Computed values

Al(CH3CH(CH2)CH3)2Cl → Al(CH3CH(CH2)CH3)Cl + CH3CH(CH2)CH3 (all species adsorbed, RuAl(100), Al termination); r²SCAN+rVV10//rev-vdW-DF2 (remark: the same calculation in rev-vdW-DF2 missed its lab check); activation barrier relative to the adsorbed reactant 1.09 eV; Ea,app (from the gas-phase reactant) -1.08 eV
gas-phase reaction Mo(NtBu)2(Me-amd)2 → Mo(NtBu)2(Me-amd) + Me-amd, Me-amd: N,N'-dimethylacetamidinato; PBE0-D3(BJ) (remark: not checked against measurements); reaction enthalpy for bond cleavage at 298 K 269.5 kJ/mol; ΔS_rxn at 298 K and 1 bar 220 J/(mol K)